Simulation summary

[HSE06] pyroxene-type FeGeO3 (001) surface, 5.0 Å thick film: electron affinity (EA) = 3.56 eV
[HSE06] trigonal Na3ScBr6 (0001) surface in P-31c, No. 163, 19.4 Å thick film: electron affinity (EA) = 3.80 eV
[r2SCAN+D3(BJ)] trigonal RbLiGeF6 (11-20) surface in P312, No. 149, 7.8 Å thick film: electron affinity (EA) = 3.19 eV
[HSE06] wolframite-type ScNbO4 (010) surface, 11.3 Å thick film: electron affinity (EA) = 2.75 eV
[LDA] scheelite-type KTcO4 in I41/a, (001) surface, 9.4 Å film: electron affinity (EA) = 4.30 eV
[HSE06] trigonal LaPtSbO6 (11-20) surface in P312, No. 149, 10.5 Å thick film: electron affinity (EA) = 4.55 eV
[HSE06] orthorhombic CdSiN2 (010) surface in Pna21, No. 33, 10.0 Å thick film: electron affinity (EA) = 3.58 eV
[HSEsol] orthorhombic BaMg2S3 (010) surface in Immm, No. 71, 10.3 Å thick film: electron affinity (EA) = 2.58 eV
[r2SCAN+SOC] rhombohedral SrCaNF (11-20) surface in R3m, No. 160, 5.4 Å thick film: electron affinity (EA) = 1.99 eV
[r2SCAN+rVV10] trigonal Ag2HfCl6 in P-31m, No. 162, sheet, number of layers: 4: electron affinity (EA) = 4.11 eV
[HSEsol] Hg3ZnS4, (010) film, about 8 Å thick (on the ordered crystal's own axes), with Te for the outermost S: electron affinity (EA) = 3.86 eV
[r2SCAN] tetragonal Sr2AlBiO6 (100) surface in I4/m, No. 87, 8.3 Å thick film: electron affinity (EA) = 5.43 eV
[PBEsol+D3] AsSe2 in C2/m, sheet, 1 layer: electron affinity (EA) = 4.15 eV
[HSE06] trigonal BaPtTeO6 (11-20) surface in P312, No. 149, 7.9 Å thick film (remark: doubtful: the cells may differ in a second way, such as a distortion that only some of them made, so their differences needn't come from the stated change): electron affinity (EA) = 4.39 eV
[r2SCAN-L] monoclinic Ga2NP (010) surface in Cm, No. 8, 8.8 Å thick film: electron affinity (EA) = 4.26 eV
[r2SCAN] pyrite-type SnN2 (001) surface, 7.6 Å thick film: electron affinity (EA) = 3.87 eV
[HISS] CrPS3Te, sheet: electron affinity (EA) = 4.61 eV
[WC] Mg2ZnO3 in Cmmm, (010) surface, 12.7 Å film: electron affinity (EA) = 2.67 eV
[r2SCAN+rVV10] InSnCrF6 in P3, sheet, 2 layers (remark: doubtful): electron affinity (EA) = 6.83 eV
[LDA] RhClI2, Te substituting for I in a sheet, 1 in 16 (remark: doubtful): electron affinity (EA) = 5.17 eV
[r2SCAN] AuAlS2 in C2/c, (001) surface, 11.7 Å film: electron affinity (EA) = 3.81 eV
[mBEEF] Sr3SeTe2 in Immm, (001) surface, 13.8 Å film: electron affinity (EA) = 2.57 eV
[HSE06] monoclinic PbHfO3 (010) surface in P21/m, No. 11, 8.6 Å thick film: electron affinity (EA) = 1.86 eV
[r2SCAN] Cs2SnCl4Br2 in I4/mmm, (100) surface, 3.8 Å film: electron affinity (EA) = 3.92 eV
[WC] monoclinic Ba2MgO3 (001) surface in C2/c, No. 15, 12.5 Å thick film: electron affinity (EA) = 0.62 eV
[PBEsol] rhombohedral CdAl4As4Se (11-20) surface in R3m, No. 160, 6.1 Å thick film: electron affinity (EA) = 4.92 eV
[r2SCAN] monoclinic Si (010) surface in P21/m, No. 11, 5.8 Å film with H-terminated surfaces: electron affinity (EA) = 2.87 eV
[MS0] tetragonal Al2AsBi (110) surface in I-42d, No. 122, 8.5 Å thick film: electron affinity (EA) = 3.97 eV
[PBEsol] orthorhombic NaAlF4 (110) surface in Cmcm, No. 63, 7.1 Å thick film: electron affinity (EA) = 1.90 eV
[MS0] NaAlP2Se6, As_P in a sheet, doped with 7.14% arsenic: electron affinity (EA) = 3.86 eV
[r2SCAN+D3(BJ)] orthorhombic LaI3 in Cmcm, No. 63, sheet, 1-layer: electron affinity (EA) = 3.76 eV
[r2SCAN+D3(BJ)-ATM] monoclinic MgCd5Te6 (010) surface in Cm, No. 8, 6.9 Å thick film: electron affinity (EA) = 3.53 eV